Calculated properties

calcium rhodium nitride (Ca3RhN3) [Cmcm]
functional: r2SCAN meta-GGA
volume: 15.6 Å³/atom